First-principles data

monoclinic HfO2 (P21/c), N on O's site next to Sn on Hf's site, charge 0, spin 1/2, on the O site with 3 Hf at a mean 2.08 Å, about C1 symmetry, nucleus: Hf with 6 O at 2.03 to 2.23 Å and 1 N at 2.16 Å, 2.16 Å from the atom with the most spin; r²SCAN on HSE06 geometries (remark: this charge is never the stable one); net spin within the atom's Voronoi cell: -0.005 electrons
3C-SiC (F-43m), B on Si's site next to B on Si's site, 3C polytype, charge -1, spin 1/2, about Cs symmetry, nucleus: C with 1 B at 1.65 Å and 3 Si at 1.90 to 1.91 Å, 3.14 Å from the atom with the most spin, mean of 2 alike; r²SCAN on HSE06 geometries; net spin within the atom's Voronoi cell: 0.029 electrons